[r2SCAN] ordered Ga₀.₅Al₀.₅P (P3m1), (112̄0) face, film 9.6 angstroms in thickness: average nearest-neighbor distance = 2.332 Å, geometric slab thickness excluding atomic radii = 8.030 Å, min. internuclear distance = 2.288 Å
[LDA] In2GaAlO6 (R3), neutral In vacancy (site 2 of 2), 40-atom cell: M_tot per cell = 3 Bohr magnetons, largest on-site spin moment = 0.481 Bohr magnetons
[PBE] SrCaGe (Pnma), (001) surface, 18.4 Å film: surface energy σ = 0.61 J/m^2
[r2SCAN] HfLa₂O₇Ti (Imma) (remark: doubtful: it includes the strain energy of another functional's geometry): E_mix (ref. La₂Hf₂O₇ and La₂Ti₂O₇, both Fd3̄m) = 2.887 meV per atom
[HSE06] HfSnTe₄ (I4̄), neutral V(Hf) center, 30-atom supercell at -1.2% (001) epitaxial strain: theoretical max. energy gap near E_F = 0.756 eV, theoretical gap between the highest occupied and lowest unoccupied levels = 0.756 eV
[WC] rock-salt TiN (Fm-3m), (001) surface, 8.4 Å film (remark: doubtful: it includes the strain energy of another functional's geometry): surface energy σ = 1.55 J/m^2
[PBE+D3(BJ)] Sr2NF (R-3m) (remark: doubtful): harmonic mean of the directional hole effective masses = 2.845 m_e
[PBE] As₂NiTe₂Zn (Pmn2₁): electronic DOS in a window of about ±0.4 eV centered on the Fermi energy = 0.319 states/eV per atom
[HSE06@PBE] Mo₃S₅Se (Cm), 2D sheet, 1 layer thick: theoretical direct gap E_g,dir = 2.320 eV
[HSE06@PBE] wurtzite aluminum antimonide, (101̄0) face, film 7.6 angstroms in thickness: ionization energy = 5.22 eV; vs measured: AlSb (phase not stated): ionisation energy = 5.22 eV (photothreshold)
[PBEsol] GeN₈Si₃Zr₂ (R3m): c44 = 86.68 GPa, highest Γ-point phonon frequency of the simulation cell = 910.0 cm-1, ν_H = 0.311, v_L (polycrystal) = 8.044 km/s, speed of sound (shear waves, polycrystal) = 4.214 km/s, elastic Debye temperature θ_D = 643.2 K
[PBEsol] HfNbO₈SrTa (Cm): ΔE_f = -3.07 eV/atom
[PBEsol] cesium monosilicide (Cmcm), neutral Nᵢ center, 36-atom simulation cell (remark: doubtful): electronic DOS in a window of about ±0.4 eV centered on the Fermi energy = 0.493 states/eV per atom
[MACE-MPA-0 (machine-learned potential)] Cu2InAlO4 (C2/m), neutral In vacancy, under -0.5% of biaxial strain in the (001) plane (on the ordered crystal's own axes), 32-atom cell, from the pure elements: ΔE_f = 3.10 eV
[PW91] C15 HfZn2 (Fd-3m) (remark: doubtful): electronic DOS in a window of about ±0.4 eV centered on the Fermi energy = 0.889 states/eV per atom
[PBE] spinel magnesium gallate (Fd3̄m): theoretical band gap E_g = 3.09 eV